near-interface Ge dangling bond with three Ge back-bonds at SiO2/Ge(001), 1.1 Å into the Ge from interface 2, total charge 0, reaction: Ge• + HF → Ge-F + H | r²SCAN (remark: one path at one site in one model; a route with other bond changes is lower; only H's modes are counted; not checked against measurements) | zero-point correction to the forward barrier (with hydrogen): -0.276 eV | zero-point correction to the forward barrier (with deuterium): -0.195 eV | zero-point correction to the reverse barrier (with hydrogen): -0.004 eV | zero-point correction to the reverse barrier (with deuterium): -0.003 eV | zero-point correction to the reaction energy (with hydrogen): -0.271 eV | zero-point correction to the reaction energy (with deuterium): -0.192 eV
V_O near the interface of SiO2 on Si0.75Ge0.25(001), Si0.75Ge0.25 lattice-matched in plane to Si, 0.1 Å into the amorphous SiO2 from interface 1, total charge +1, reaction: Si-H-Si → Si-Si + H on a nearby anion | r²SCAN (remark: one path at one site in one model; more than one step, with one saddle converged; only H's modes are counted; not checked against measurements) | zero-point correction to the forward barrier (with hydrogen): -0.100 eV | zero-point correction to the forward barrier (with deuterium): -0.071 eV | zero-point correction to the reverse barrier (with hydrogen): -0.182 eV | zero-point correction to the reverse barrier (with deuterium): -0.129 eV | zero-point correction to the reaction energy (with hydrogen): 0.082 eV | zero-point correction to the reaction energy (with deuterium): 0.058 eV
N dangling bond with three Ga back bonds close to the interface of Al2SiO5 on (0001) GaN, 1.0 Å into the GaN from interface 2, the N face, (000-1), of GaN against Al2SiO5, total charge 0, reaction: N-H → bare N + H on a nearby anion | r²SCAN (remark: one path at one site in one model; the products have a lower arrangement; only H's modes are counted; not checked against measurements) | zero-point correction to the forward barrier (with hydrogen): -0.034 eV | zero-point correction to the forward barrier (with deuterium): -0.024 eV | zero-point correction to the reverse barrier (with hydrogen): -0.030 eV | zero-point correction to the reverse barrier (with deuterium): -0.021 eV | zero-point correction to the reaction energy (with hydrogen): -0.003 eV | zero-point correction to the reaction energy (with deuterium): -0.002 eV
O(Hf)3 dangling-bond defect near the a-HfO2/ML-MoS2 interface, 1.4 Å into the amorphous HfO2 from interface 2, total charge 0, reaction: O-H + H′2 → O-H′ + HH′ | r2SCAN+rVV10 (remark: one path at one site in one model; more than one step, with one saddle converged; only H's modes are counted; not checked against measurements) | zero-point correction to the forward barrier (with hydrogen): -0.043 eV | zero-point correction to the forward barrier (with deuterium): -0.030 eV | zero-point correction to the reverse barrier (with hydrogen): -0.043 eV | zero-point correction to the reverse barrier (with deuterium): -0.030 eV | zero-point correction to the reaction energy (with hydrogen): 0.000 eV | zero-point correction to the reaction energy (with deuterium): 0.000 eV
SiO2 on Si0.5Ge0.5(001) strained to Si, Si dangling bond (backed by two Si and one Ge, a centre of the Pb family) near the interface, 0.9 Å into the Si0.5Ge0.5 from interface 1, total charge 0, reaction: Si-H → bare Si + H in a nearby bond | r²SCAN (remark: one path at one site in one model; more than one step, with one saddle converged; the products have a lower arrangement; only H's modes are counted; the same calculation in HSE06 missed its lab check) | zero-point correction to the forward barrier (with hydrogen): -0.062 eV | zero-point correction to the forward barrier (with deuterium): -0.044 eV | zero-point correction to the reverse barrier (with hydrogen): -0.070 eV | zero-point correction to the reverse barrier (with deuterium): -0.049 eV | zero-point correction to the reaction energy (with hydrogen): 0.008 eV | zero-point correction to the reaction energy (with deuterium): 0.005 eV
2Al+1Ga-backed N dangling-bond trap near Si3N4 on polar-face Al0.25Ga0.75N, 0.8 Å into the Al0.25Ga0.75N from interface 2, the N face, (000-1), of Al0.25Ga0.75N against Si3N4, total charge 0, reaction: N-H → bare N + H on a nearby anion | r²SCAN (remark: one path at one site in one model; only H's modes are counted; not checked against measurements) | zero-point correction to the forward barrier (with hydrogen): -0.148 eV | zero-point correction to the forward barrier (with deuterium): -0.105 eV | zero-point correction to the reverse barrier (with hydrogen): -0.149 eV | zero-point correction to the reverse barrier (with deuterium): -0.105 eV | zero-point correction to the reaction energy (with hydrogen): 0.001 eV | zero-point correction to the reaction energy (with deuterium): 0.001 eV
SiO2 on (001) silicon (model 3), Si dangling bond (backed by three Si, a centre of the Pb family) near the interface, 0.9 Å into the Si from interface 1, total charge 0, reaction: Si-H + H′2 → Si-H′ + HH′ | r²SCAN (remark: one path at one site in one model; only H's modes are counted; the same calculation in HSE06 missed its lab check) | zero-point correction to the forward barrier (with hydrogen): -0.041 eV | zero-point correction to the forward barrier (with deuterium): -0.029 eV | zero-point correction to the reverse barrier (with hydrogen): -0.052 eV | zero-point correction to the reverse barrier (with deuterium): -0.037 eV | zero-point correction to the reaction energy (with hydrogen): 0.012 eV | zero-point correction to the reaction energy (with deuterium): 0.008 eV
non-defect La-O bond near the interface of a-SiO2 covered by a-La2O3, 0.1 Å into the amorphous SiO2 from interface 1, total charge 0, reaction: La-O + H2O → La-OH + H-O | r²SCAN (remark: one path at one site in one model; the bonds that change differ from those named; an end point may not be fully relaxed; only H's modes are counted, with one too many at the saddle; not checked against measurements) | zero-point correction to the forward barrier (with hydrogen): -0.015 eV | zero-point correction to the forward barrier (with deuterium): -0.011 eV | zero-point correction to the reverse barrier (with hydrogen): -0.008 eV | zero-point correction to the reverse barrier (with deuterium): -0.006 eV | zero-point correction to the reaction energy (with hydrogen): -0.007 eV | zero-point correction to the reaction energy (with deuterium): -0.005 eV